Within optB86b-vdW, monoclinic Ge1 N2 O1 Si1 (Cc) is found to have an enthalpy of formation of -1.17 eV/atom.